DFT results

## orthorhombic RhRu₆V₅ (space group Immm)
DFT-r2SCAN results
elastic constant (C44): 108 GPa
elastic constant (C55): 139 GPa
elastic constant (C66): 116 GPa